Calculated properties

crystal & space group & case & method & remark & directionally averaged hole effective mass (harmonic mean) [mₑ] & lab value \\
\hline
Bi$_3$AsO$_7$ & P$\bar{1}$ & +1% biaxial strain in the (001) plane & r2SCAN+rVV10 & doubtful & 1.736 & - \\
3C-SiC & F-43m & -2.4% uniaxial strain along [001] & GLLB-SC & - & 0.549 & unstrained SiC (3C, F-43m): hole mass = 0.45 m_e \\